Computed values

cubic LuGaO3 (Pm-3m) | WC | average volume per atom: 11.1 Å³ per atom
hexagonal copper(I) cyanide (CuCN) (P6mm) | HSE06+D3 (remark: doubtful: two programs disagree under rev-vdW-DF2) | average volume per atom: 18.0 Å³ per atom